| compound | space group | case | theory | remark | sole stable charge state [e] |
|---|---|---|---|---|---|
| 2H-MoTe2 | - | Pt interstitial defect | DFT-HSE06 | a lower state may be missing; a further charge may be stable; this method missed its lab check | 0.00 |
| luzonite Ga3AlAs4 | P-43m | Er on Al's site, an ordered alloy | DFT-HSE06 | - | 0.00 |
| hawleyite (CdS) | - | Be substituting for Cd | r2SCAN with HSE06 band edges | - | 0.00 |
| ordered Ga0.875Al0.125As | F-43m | Er substituting for Ga, ordered alloy, 24g Wyckoff site, 4-fold As coordination, average bond length 2.46 Å | r2SCAN with HSE06 band edges | - | 0.00 |
| ordered GeSe0.25S0.75 | P-1 | Te substituting for Se, ordered alloy | DFT-HSE06 | - | 0.00 |
| GaAl7N8 | Cm | Sc on Ga's site, an ordered alloy | DFT-HSE06 | - | 0.00 |
| GaAl3P4 | P-43m | N on P's site, an ordered alloy | r2SCAN with HSE06 band edges | - | 0.00 |
| ordered Ga0.75Al0.25P | P-43m | Sc substituting for Al, ordered alloy | DFT-HSE06 | - | 0.00 |
| ordered Ga0.5Al0.5Sb | P-4m2 | Nb substituting for Ga, ordered alloy | DD-RSH-CAM | - | 0.00 |
| ordered Mg0.75Cd0.25Te | P-43m | Ca substituting for Cd, ordered alloy | DFT-HSE06 | - | 0.00 |
| zinc blende GaP | F-43m | K interstitial defect | r2SCAN with HSE06 band edges | the carriers may be the host's own; a lower state may be missing; a further charge may be stable | 1 |
| Al4Sb3As | P-43m | Y on Al's site, an ordered alloy | r2SCAN+rVV10 with HSE06 band edges | - | 0.00 |
| zinc blende CdTe | - | Ar interstitial defect | DD-RSH-CAM | a lower state may be missing; this method missed its lab check | 0.00 |